BaBi2ZrO6 (R-3) by r2SCAN meta-GGA → electron effective mass 0.62 m_e
ZnRbAs (P-6m2, hexagonal) by r2SCAN meta-GGA → hole mass (harmonic mean over directions) 0.182 m_e
InNbMg2 (P4/mmm, tetragonal) by r2SCAN meta-GGA → resistivity at 300 K 12.8 μΩ cm
Nb2Mg3O8 (C2/m, monoclinic), -4.5% uniaxial strain along [001] by HSE06 hybrid DFT → longest distance from Nb to its first shell of neighbours 1.908 Å, mean transverse strain 1.139 %
MnFeAs4 (P2/m) by DFT (PBEsol) → density of states within about 0.4 eV of the Fermi level 0.474 states/eV per atom, spin polarisation near the Fermi level -46.46 %, largest spin moment on one atom 1.103 μB
Zn2Cu3Ge (R-3m) by HSE06 hybrid DFT (remark: doubtful: it includes the strain energy of another functional's geometry) → formation energy 0.00 eV/atom
PtZr2Se3STe2 (Cm, monoclinic) by r2SCAN+D3(BJ) → volume 25.3 Å³/atom
ordered Cd0.4Zn0.6S0.6Te0.4 (Cm, monoclinic) by mBEEF (remark: doubtful: it includes the strain energy of another functional's geometry) → formation energy -0.66 eV/atom